First-principles data

crystal	space group	system	method	calculated bandgap energy [eV]	experiment
AgI5Rb4	Immm	at the lattice parameters of Rb4KI5	HSE06	3.27	-
CdSe4Te2Zn5	P31m	-	HSE06	1.89	-
InPd2Zr	Fm-3m	-	WC	0.00	band gap = 0 eV (Heusler, a metal, no gap)
ordered CuGa0.5Al0.5S2	Ama2	-	r2SCAN	0.71	-